First-principles data

compound  symmetry  system  theory  conduction band minimum below the vacuum level [eV]
ordered GeS0.5Se0.5(010) slab  Cm, monoclinic  d_slab = 9.6 Å  DFT (LDA)  4.50